## TiMnPtTl (No. 216)
WC results
remark: doubtful
magnetization M: 0.69 μB per atom

## MnFe2In (P4/mmm)
PET-OMat-S (machine-learned potential) results
bulk modulus B0: 103 GPa

## beta-InSe
r2SCAN+D3(BJ) results
cell volume per atom: 29.7 Å³/atom

## Ti3Pd3Si2Ge (No. 174)
LDA results
theoretical band gap: 0.00 eV